DFT results

Ru [P63/mmc], cleavage through a sheet of Au on Ru sites in the (0001) plane, 3.95 Au per nm² or 1 per 4 primitive cells of the plane, neutral cell, cut between atomic planes 2.13 Å apart; RPBE on rescaled r2SCAN geometries (remark: not checked against measurements); change in the rigid work of separation per Au atom (from the pure crystal's) -1.53 eV; peak traction (in rigid separation, estimated at r2SCAN's peak opening) 29.7 GPa; relative change in the peak traction (from the pure crystal's, estimated at r2SCAN's peak opening) -14.9 %
Rh (metallic rhodium) [#225], cleavage along a (111) plane doped with Au at Rh sites, Γ_Au = 4.0 nm⁻² (1 per 4 primitive 2D cells), cell charge q = 0, cleaved between atomic planes spaced by 2.19 Å; r2SCAN+rVV10 on r2SCAN geometries (remark: not checked against measurements; r2SCAN probably overstates the clean faces' magnetism); change in the rigid work of separation per Au atom (from the pure crystal's) -1.01 eV; peak traction (in rigid separation, estimated at r2SCAN's peak opening) 32.6 GPa; relative change in the peak traction (from the pure crystal's, estimated at r2SCAN's peak opening) -12.0 %